Simulation summary

formula  case  functional  remark  Gibbs adsorption energy within the harmonic approximation at 200 °C and 10 Pa [eV]  Gibbs adsorption energy within the harmonic approximation at 300 °C and 10 Pa [eV]  Gibbs adsorption energy within the harmonic approximation at 400 °C and 10 Pa [eV]
Hacac* on Ru(10-11)  Hacac: acetylacetone (enol)  rev-vdW-DF2  this method missed its lab check on binding energies  -0.65  -0.33  -0.02
SiH₂Br₂(ads) on the mixed Mo–Si termination of tetragonal MoSi₂(110)  -  r2SCAN+rVV10//rev-vdW-DF2  the same calculation in rev-vdW-DF2 missed its lab check on binding energies; a pose with a barely broken bond is lower; some starts fell apart, so it may be short-lived  -0.79  -0.53  -0.27
Mo((CH3)3CN)2(N(CH3)2)2 adsorbed on Mo(110)  -  rev-vdW-DF2  this method missed its lab check on binding energies  -2.83  -2.43  -2.03
NO(ads) on TiSi₂(021) (C49 structure, Si termination, a < c < b)  -  RPBE//rev-vdW-DF2  the same calculation in rev-vdW-DF2 missed its lab check on binding energies; the surface itself rearranges  -0.47  -0.21  0.05